Na2S4TaV (P-62m); hybrid DFT (HSE06); energy of formation -1.24 eV per atom
Ag2CuNi5Ru4 (Cm), Cm atomic arrangement with 44% mixed pairs; PET-OMat-S (machine-learned potential); energy of formation 0.40 eV per atom